r²SCAN on HSE06 geometries predicts that a Sr–Cu defect pair (Sr_Hf–Cuᵢ) in monoclinic hafnium dioxide [P2₁/c] (charge +2, spin 1/2, about C1 symmetry, nucleus: Hf with 7 O at 2.03 to 2.26 Å, 3.12 Å from the atom with the most spin) has a Voronoi atomic spin population ρ of -0.004 electrons.

r²SCAN on HSE06 geometries gives a Be–P defect pair (Be_Si–P_Si) in 4H-silicon carbide [P6₃mc] (4H polytype, charge 0, spin 1/2, on the hexagonal site of Si and the quasi-cubic site of Si, about C1 symmetry, nucleus: Si with 4 C at 1.86 to 1.90 Å, 1.86 Å from the atom with the most spin, the 3rd highest in isotropic coupling's size of 3 such) a Voronoi atomic spin population ρ of 0.001 electrons.